Simulation summary

Compound & Space group & Case & Theory & Remark & WF [eV] \\
\hline
TaMoS$_{2}$Se$_{2}$ & P2/m & 2D form, 2 layers & r²SCAN & - & 5.63 \\
Mg6RhAg2 & P-3m1 & (0001) surface, 8.7 Å film & HSE06 & doubtful & 3.02 \\
Sc$_{2}$Co$_{2}$Zn & - & slab cut parallel to the (100) plane, about 10 Å thick (on the ordered crystal's own axes) & vdW-DF-cx & - & 3.20 \\
Y$_{2}$Pt$_{6}$Si(0001) surface & R$\bar{3}$m & 5.8 Å film & r²SCAN & - & 4.73 \\